Simulation summary

When Ni(cyclo[CCHCHCHCH])(NO) adsorbed on Al/Ni-terminated NiAl(110) is calculated with rev-vdW-DF2, the longest Ni-C bond length in the adsorbate is 2.15 angstrom, the maximum C–C bond distance in the adsorbate is 1.47 angstrom, the Ni-N bond length of the adsorbed species is 1.86 angstrom and the N-O bond length of the adsorbed species is 1.41 angstrom.